B3LYP predicts that a Sc_{Mg} center in MgMoF₅ [C2/c] (1 of 4 replaced) (remark: not the ground state; doubtful: the k-mesh, or the interpolation on it, may be too coarse) has a calculated max. energy gap near EF of 1.742 eV and a calculated E_LUMO − E_HOMO of 0.284 eV.
r²SCAN gives TiNi₃Zn₂ (10-10) [P-3m1] (7.1 Å thick layer) a surface energy γ of 2.09 J m-2.
AM05 predicts that Ba₇GaBi₂O₂ (100) [I4/mmm] (7.9 Å thick layer) has a WF of 1.24 eV.
r2SCAN+D3(BJ) gives Zr₂VTe₆ [C2/m] a density of states N(E) averaged over approximately EF ± 0.2 eV of 0.409 states/eV per atom, a spin polarization near the Fermi level of 50.99 % and a largest on-site spin moment of 1.934 μB.